First-principles data

r2SCAN run on Mo₂GaN (space group #187) finished: bulk modulus = 249 GPa
r2SCAN run on L21 Fe₂TaAl finished: density = 10.52 g/cm³, energy above competing phases = -36 meV/atom, cohesive energy = 5.51 eV/atom
r²SCAN+rVV10 run on HfTi2O6 (space group P-1) finished: magnetic moment = 0.00 μB per atom
r2SCAN run on NiB₄ (112̄3) (space group #166), spin-unpolarized finished: surface energy = 2.18 J/m²